Calculated properties

We ran DFT-LDA on FrRuCl₄F₂ (space group P1̄) (remark: not the ground state; doubtful: it includes the strain energy of another functional's geometry) and found that its energy of mixing from FrRuF6 and FrRuCl6 in the R-3 structure is 20.39 meV/atom.